Calculated properties

Calculations on Ti on Al's site in rhombohedral LaAlO3 (R-3c) (in its lowest form at each charge) with HSE06 (remark: not checked against measurements) yield a transition level ε(1+/0) measured from the VBM of 4.06 eV.

Calculations on the aqueous cleavage of the Si-N bond of Si(OH)3-NHSi(OH)3 (a cluster model of silicon nitride) by HF with HCl (3 further explicit waters, etchant at 1 mol/L, its parts already together, associative path) with r²SCAN-D4/SMD//B3LYP-D4 (remark: this method missed its lab check; ωB97M-V's Si-N barriers are far below those from measured etch rates) yield a largest free energy barrier at 25 °C measured from the reactants or any preceding minimum of 10.0 kJ/mol and a base-10 logarithm of the per-bond Eyring rate in s⁻¹ at 25 °C and a pre-associated etchant concentration of 1 mol L⁻¹ of 11.0.

With r²SCAN ΔSCF on r²SCAN+rVV10 geometries, we obtain for an N atom (in C16H41N4Ta; bonded to C and Ta) of reacted Ta(NtBu)(NEt2)3 (turned into C16H41N4Ta (with H2 from the slab, on O)) on a-Al2O3 (7.2 OH/nm²) (adsorbed at a surface density of 0.45 × 10¹⁴ per cm²) (remark: not checked against measurements; one small patch, and a learned potential made the glass; the surface is metastable, as it has a lower form; other products may be lower) a core-level N 1s binding-energy shift (relative to N bonded to C and Ta in gaseous Ta(NtBu)(NEt2)3) of -0.01 eV, an initial-state part of the N 1s shift (relative to N bonded to C and Ta in gaseous Ta(NtBu)(NEt2)3) of 0.59 eV and a final-state (screening) part of the N 1s shift (relative to N bonded to C and Ta in gaseous Ta(NtBu)(NEt2)3) of -0.60 eV.

With HSE06//r²SCAN+rVV10, we obtain for the removal of one surface atom as SiBr4(g) on restructured bare (0001)-oriented beta-Si3N4 surface after exchanging 1.3 × 10¹⁴ N atoms/cm² for 3 Br apiece (A = 1.50 nm² per surface cell) (remark: not checked against measurements; a rebuilt layer, which a real surface needn't reach; an upper bound) an E_removal (easiest site found, any ligands from the surface) of 9.11 eV.

Calculations on a (111) superlattice of perovskite BaTiO3 and CaTiO3 (1 and 1 cation planes in turn, stress-free, space group R3) with DD-PBE0 on r²SCAN+rVV10 geometries (remark: not checked against measurements) yield a theoretical electronic band gap of 4.14 eV.

Calculations on a C atom (bonded to 3 H and N; one of 4 alike) of intact adsorbed SiMe2(NMe2)2 on bare Cu2O (111) substrate (adsorbed at a surface density of 0.81 × 10¹⁴ per cm²) with r²SCAN+rVV10 (remark: another termination may be more stable; the surface is metastable, as it has a lower form) yield a shortest C-H bond distance of 1.09 Å, a largest bonded C–H distance of 1.10 Å, a length of the C–N bond of 1.46 Å and a height h above the top non-H atom of the adsorbate-free slab of 2.1 Å.

With RPBE on r²SCAN geometries, we obtain for Cu on Ni's site in NiSi2 (Fm-3m) (remark: not checked against measurements) a Cu impurity formation energy, referenced to bulk Cu and bulk Ni of 1.77 eV.

Calculations on the 14 O atoms (those within 4 Å of the defect) at an O vacancy holding one H (charge -1; as H on metal; the missing O was bonded to 3 Ga; nearest metals Ga at 1.6 Å, Ga at 1.7 Å, Ga at 2.1 Å, Ga at 3.2 Å and Ga at 3.6 Å) in amorphous oxide of Ga and Zn in the atomic ratio 5:1 with r2SCAN (remark: not checked against measurements; a learned potential made the glass; metals trap two of the electrons; without the cell's charged background, about 0.2 eV higher per unit of positive charge) yield a mean initial-state O 1s core-level shift (CLS) in binding energy vs. the same atoms without the defect of 0.02 eV.

Calculations on interstitial Al (Al_i) diffusion in zircon-type HfSiO4 (path: the lowest for long-range travel, charge +1) with r2SCAN (remark: a rival form or path lies close; not checked against measurements) yield a pressure derivative of the migration barrier, dE_m/dP of -1.6 Å³, a biaxial strain sensitivity of the activation energy for migration, (001) plane, tension positive of 0 meV/%, a minimum strain derivative of the migration barrier over orientations, uniaxial stress along [100] (tensile strain positive) of -4 meV/% and a largest (most positive) strain coefficient of the migration energy among orientations, under uniaxial tension along [100] of 4 meV/%.

With HSE06 + one-dimensional multiphonon theory, we obtain for H in an interstitial position in cubic BAs (F-43m, No. 216) (total magnetic moment 1 μB for q = 0 and 0 μB for q = -1, metastable configuration at q = 0) (remark: from an extrapolated curve; such values missed their lab check badly, and real capture can be far faster) a σn(T = 300 K) for direct multiphonon capture of an electron at a defect of charge 0 of 3e-19 cm², a σn(T = 150 K) for direct multiphonon capture of an electron at a defect of charge 0 of 6.6e-20 cm², a σn(T = 450 K) for direct multiphonon capture of an electron at a defect of charge 0 of 1.1e-18 cm², an electron capture coefficient Cn at 300 K by direct multiphonon capture, initial charge state 0 of 6e-12 cm³/s and a thermal activation energy of σn near 300 K, electron capture at q = 0 of 0.08 eV.

Calculations on a surface Cu atom (bonded to H and 9 Cu; 0.1 Å above the adsorbate-free surface's top heavy atom; one of 3 alike) beside the adsorbed product of the step H2O → OH* + H* (H2O dissociates at a bond to H) on bare Cu(111) (coverage 1.14 per nm²) with RPBE ΔSCF on r²SCAN+rVV10 geometries (remark: the product may have lower forms) yield a Cu 2p3/2 binding energy (referenced to the Fermi level, calibrated to one measured line) of 932.70 eV and a Cu 2p3/2 BE shift from the substrate signal of -0.11 eV.

Calculations on the protolytic ligand exchange Al(CH3CH(CH3)O)(CH3)2 + CH3CH2OH → Al(CH3CH(CH3)O)(CH3CH2O)(CH3) + CH4 in the gas phase with CCSD(T)//ωB97X-D3(BJ) yield a ΔH_rxn at 298 K of -142.5 kJ/mol.